Simulation summary

MgScNiCu (#216), neutral Cu-site vacancy, 32-atom cell, μi = μi(pure element) / PET-OMat-S (machine-learned potential) / formation enthalpy 0.6 eV
In2AlN2As (#156), neutral N-site vacancy (next to 4 In), 24-atom cell, μi = μi(pure element) / LDA (remark: doubtful: it includes the strain energy of another functional's geometry) / formation enthalpy 2.0 eV
Mg2HfGa5 (#2), neutral Hf-site vacancy, 32-atom cell, μi = μi(pure element) / r²SCAN+SOC (remark: doubtful: it includes the strain energy of another functional's geometry) / formation enthalpy 1.8 eV
YRhAu2 (#123), neutral Au-site vacancy, 32-atom cell, μi = μi(pure element) / r²SCAN (remark: doubtful) / formation enthalpy 1.3 eV
Al7P6As (#160), neutral Al-site vacancy (site 7 of 7), 56-atom cell, μi = μi(pure element) / GGA-PBEsol / formation enthalpy 4.8 eV
Mg4LaCu (#189), neutral Mg antisite on the La site, 54-atom cell, μi = μi(pure element) / HSE (remark: doubtful: it includes the strain energy of another functional's geometry) / formation enthalpy 1.4 eV
Co3CuAl2 (#99), neutral Al-site vacancy (next to 4 Al, 9 Co and 1 Cu), 24-atom cell, μi = μi(pure element) / GGA-PBEsol / formation enthalpy 3.3 eV
GaAlS3, neutral S vacancy (next to 2 Al and 1 Ga) in a sheet, 20-atom cell, from the pure elements / LDA (remark: doubtful: it includes the strain energy of another functional's geometry) / formation enthalpy 2.9 eV
chromium(III) iodide (CrI3) (#162), neutral I-site vacancy, supercell of 24 atoms, under chromium-rich conditions / r²SCAN+D3(BJ) / formation enthalpy 0.8 eV
Hf2Mo3Cr (#166), neutral Mo-site vacancy, 24-atom cell, μi = μi(pure element) / r²SCAN+rVV10 / formation enthalpy 3.8 eV
MgCd5S2Se4 (#146), neutral S-site vacancy (next to 4 Cd), 24-atom cell, μi = μi(pure element) / HSE (remark: doubtful: it includes the strain energy of another functional's geometry) / formation enthalpy 3.2 eV
GaBP2 (#26), neutral B antisite on the Ga site, 32-atom cell, μi = μi(pure element) / r²SCAN / formation enthalpy 0.6 eV
Hf4InTe8 (#166), neutral interstitial Te, 52-atom cell, μi = μi(pure element) / r²SCAN+rVV10 / formation enthalpy 1.4 eV
In2Al2AsSb3 (#6), neutral As antisite on the Al site (next to 1 As and 3 Sb), 32-atom cell, μi = μi(pure element) / MACE-MPA-0+D3(BJ) (machine-learned potential) / formation enthalpy 1.3 eV
CdZn5O6 (#157), neutral Cd antisite on the Zn site (site 2 of 2), 36-atom cell, μi = μi(pure element) / MACE-MPA-0 (machine-learned potential) / formation enthalpy 0.9 eV
MoOBr4 (I4), neutral O vacancy, 30-atom cell, from the pure elements / LDA (remark: doubtful: it includes the strain energy of another functional's geometry) / formation enthalpy 3.4 eV